Calculated properties

Nb2AsP (R3m)
functional: MACE-MPA-0 (machine-learned potential)
bulk modulus: 164 GPa